Computed values

* Ag2AlAuSc4 (R-3m, no. 166): DFT-r2SCAN density ρ 6.526 g cm⁻³, average nearest-neighbor distance ⟨d_NN⟩ 2.887 Å, lattice parameter a 4.811 Å, unit-cell edge length c 23.60 Å, ⟨d_NN⟩ (Al site, 14-fold coordination) 3.119 Å